Simulation summary

formula & symmetry & theory & result \\
\hline
Mg6BeSe3Te4 & R3m & PET-MAD-S 1.6 (machine-learned potential) & enthalpy of formation -1.12 eV per atom \\
HfTaZn2 & P4/mmm & PET-OMat-S (machine-learned potential) & G$_{VRH}$ 50.97 GPa; E$_{Hill}$ 134.6 GPa; c$_{11}$ 179.7 GPa; c$_{12}$ 105.4 GPa; c$_{13}$ 98.99 GPa; c$_{33}$ 159.5 GPa \\